{"compound": "HfO₂(001) (monoclinic, aminated, 3.8 bridging NH₂ + 3.8 bridging OH per nm²)", "system": "O atom (bonded to N and Hf of the surface) of adsorbed atomic O, adsorption density 0.95 nm⁻²", "method": "r²SCAN+rVV10", "remark": "the surface is metastable, as it has a lower form; at best metastable, as a reacted form is lower; a bond of the surface opens", "adsorbate–surface O–N bond length [angstrom]": 1.43, "adsorbate–surface O–Hf bond length [angstrom]": 2.07, "vertical distance above the highest heavy atom of the adsorbate-free surface [angstrom]": 0.8}